[DFT (PBE)] orthorhombic MgSiN2, +0.5% biaxial strain in the (010) plane: hole effective mass m_h* harmonically averaged over directions = 1.443 m₀, energy difference ΔE with respect to the unstrained lattice = 0.442 meV per atom, direction-averaged in-plane stress σ_ip (positive for tension) = 1.420 GPa
[GLLB-SC] GeSi5 [No. 51], -0.8% uniaxial strain along [010]: hole effective mass m_h* harmonically averaged over directions = 0.219 m₀
[PW91] GeSi2O6 [No. 5], -1.6% uniaxial strain along [001]: hole effective mass m_h* harmonically averaged over directions = 3.056 m₀, energy difference ΔE with respect to the unstrained lattice = 1.048 meV per atom, applied uniaxial stress (σ > 0 for tension) = -1.544 GPa
[WC] RbCdF3 [No. 221], -1.5% biaxial strain in the (110) plane (remark: doubtful): hole effective mass m_h* harmonically averaged over directions = 0.931 m₀
[DFT (PBE)] GdVO4 [I41/amd], +2% biaxial strain in the (110) plane (remark: doubtful): hole effective mass m_h* harmonically averaged over directions = 4.586 m₀
[GLLB-SC] CdBr2, 2D sheet (remark: doubtful): hole effective mass m_h* harmonically averaged over directions = 1.073 m₀
[mBJ] Pb2TiSnO6 [No. 87] (remark: doubtful): hole effective mass m_h* harmonically averaged over directions = 0.913 m₀
[PBE+D3(BJ)] InSbCl3I3 [No. 143], on the lattice of BiSbCl3I3 (remark: doubtful): hole effective mass m_h* harmonically averaged over directions = 2.887 m₀